Calculated properties

PET-OMat-S (machine-learned potential) run on In5Sb4Bi in Imm2, -0.75% biaxial strain in the (001) plane finished: volume = 37 Å³/atom
DFT (PBE) run on KRbCd2O3 in R-3m finished: lattice constant a = 6.903 Å, lattice constant c = 15.20 Å, density = 3.157 g/cm³, mean distance to the nearest neighbour = 2.438 Å, shortest distance from K to its first shell of neighbours = 3.451 Å, longest distance from K to its first shell of neighbours = 3.451 Å
GFN1-xTB (tight binding) run on Si11Sn in Cm, monoclinic, (001)-plane biaxial strain: +3%, cell clamped out of plane finished: calculated smallest direct gap = 0.515 eV
DFT-LDA run on WC-type HfS in P-6m2 finished: shear modulus (Hill average) = 109.2 GPa, Young's modulus (Hill average) = 272.9 GPa, elastic constant C11 = 271.2 GPa, elastic constant C12 = 114.0 GPa, elastic constant C13 = 135.9 GPa, elastic constant C33 = 339.7 GPa
DFT (PBEsol) run on TaTeSe, sheet, on the lattice of MoTeSe finished: lowest optical phonon at the zone centre (negative if imaginary) = -34.33 cm⁻¹
PET-OMat-S (machine-learned potential) run on CsHgSbSe3 in Cmc21, +1% biaxial strain in the (100) plane finished: volume = 35 Å³/atom
DFT (PBEsol) run on O3SrTi in P6_3/mmc, hexagonal, +2% uniaxial deformation along [1-100], cell otherwise fixed finished: mean electron effective mass = 0.67 m_e; vs measured: O3SrTi (Pm-3m): electron mass = 1.3 m_e (density-of-states, degenerate n-type, Schottky barrier tunnelling)
optB86b-vdW run on PbTe in P6_3/mmc, hexagonal finished: calculated band gap = 1.1 eV; vs measured: PbTe (cubic, Fm-3m): band gap = 0.31 eV (298 K)
LDA (VWN) run on SSeSn in P3m1, trigonal, P3m1 configuration, 10% heteroatomic pairs (remark: doubtful: it includes the strain energy of another functional's geometry) finished: energy relative to the P3m1 order with 20% unlike pairs = -0.020 meV/atom
WC run on CoRuSi2 in P2_1, monoclinic, biaxial ε_∥ = -3%, (001) plane finished: largest spin moment on one atom = 0.000 μB
DFT-LDA run on MgLiSn in F-43m finished: density of states within about 0.2 eV of the Fermi level = 0.419 states/eV per atom, mean Fermi velocity = 8.541 10⁵ m/s
DFT-LDA run on Ge2Si in Pmn2_1, orthorhombic, under uniaxial strain of -3% in the [001] direction finished: lattice constant a = 3.958 Å, lattice constant b = 11.89 Å, lattice constant c = 5.365 Å, density = 4.562 g/cm³, mean distance to the nearest neighbour = 2.381 Å, shortest distance from Ge to its first shell of neighbours = 2.371 Å